Simulation summary

Crystal & Case & Method & Remark & Result \\
\hline
Ti(N(CH3)2)2Cp adsorbed on Al-terminated γ-TiAl(110) & - & rev-vdW-DF2 & this method missed its lab check & formation energy ΔE$_f$ with respect to solid titanium and gaseous CH$_4$, NH$_3$ and H$_2$ 5.79 eV \\
amorphous indium gallium zinc oxide (In:Ga:Zn = 2:1:1 in atomic ratio) with interstitial chlorine & at a site where it rests at charge -1 as a chloride ion, with Cl bonded to In at 2.62 Å, In at 2.65 Å, In at 2.77 Å, In at 2.96 Å, In at 2.97 Å, Fermi level at the conduction band minimum, against ½Cl2 & HISS & a learned potential made the glass; not checked against measurements; one site in one model & E$_f$ (q = -1) -0.66 eV \\
MoO2(CH3C(O)CC(CH3)O)(acac) adsorbed on Mo(110) & acac: acetylacetonate & r2SCAN+rVV10//rev-vdW-DF2 & the same calculation in rev-vdW-DF2 missed its lab check; close to its periodic image, so may depend on the cell's size & formation energy ΔE$_f$ with respect to solid molybdenum and gaseous CH$_4$, H$_2$O and H$_2$ 4.56 eV \\
molecular N$_2$ interstitial defect in amorphous InZnO (In/Zn = 1/1) & at a site beside a void where it rests at charge 0 as an N2 molecule, with N bonded to In at 2.34 Å, and N bonded to In at 2.52 Å, Fermi level at the conduction band minimum, against N2 gas & HSE06 & a learned potential made the glass; not checked against measurements; without dispersion; one site in one model & E$_f$ (q = 0) 1.95 eV \\
SiCl2I adsorbed on Si-terminated ZrSi2(021) (axes c < a < b) & - & r2SCAN+rVV10//rev-vdW-DF2 & the same calculation in rev-vdW-DF2 missed its lab check & formation energy relative to HCl(g), SiH$_4$(g), HI(g) and H$_2$(g) -3.64 eV \\
MoO(HCl)NCl3 adsorbed on Mo/N-terminated β-Mo2N(001) & - & rev-vdW-DF2 & this method missed its lab check; some starts fell apart, so it may be short-lived & formation energy referenced to solid Mo and gas-phase HCl, NH$_3$, H$_2$O and H$_2$ -5.49 eV \\
Al(N(CH3)3) adsorbed on W(110) & - & rev-vdW-DF2 & this method missed its lab check & formation energy ΔE$_f$ with respect to solid aluminum and gaseous CH$_4$, NH$_3$ and H$_2$ 0.48 eV \\
amorphous indium gallium zinc oxide (In:Ga:Zn = 1:4:1 in atomic ratio) with interstitial oxygen & at a site where it rests at charge 0 as a peroxide ion, with O bonded to Ga at 1.91 Å, Zn at 1.94 Å, and O bonded to Ga at 1.86 Å, In at 2.26 Å, Fermi level at the conduction band minimum, against ½O2 & HISS & a learned potential made the glass; not checked against measurements, and a related check on crystals missed; one site in one model; includes a lasting rearrangement of the glass & E$_f$ (q = 0) 0.94 eV \\
CH$_2$C(N)CH$_2$O/Cu(111) & - & RPBE//rev-vdW-DF2 & the same calculation in rev-vdW-DF2 missed its lab check & formation energy relative to CH$_4$(g), NH$_3$(g), H$_2$O(g) and H$_2$(g) 6.73 eV \\
CCHCO/Ir(111) & - & r2SCAN+rVV10//rev-vdW-DF2 & the same calculation in rev-vdW-DF2 missed its lab check & formation energy relative to CH$_4$(g), H$_2$O(g) and H$_2$(g) 3.87 eV \\
Cp adsorbed on Al/Sc-terminated Al3Sc(111) & - & RPBE//rev-vdW-DF2 & the same calculation in rev-vdW-DF2 missed its lab check & E$_{form}$ using CH$_4$ gas and H$_2$ gas as references 5.83 eV \\
O interstitial near the amorphous Al$_2$O$_3$/amorphous InGaZnO$_4$ interface & 1.5 Å into the amorphous InGaZnO4 from interface 1, bonded to 1 O at charge +2, bonded to 1 Al + 1 Ga at charge -2, Fermi level at the VBM of amorphous InGaZnO4, against O2 molecules & r2SCAN & one site in one model; not checked against measurements & E$_f$ (q = +2) 0.36 eV; E$_f$ (q = 0) 1.29 eV \\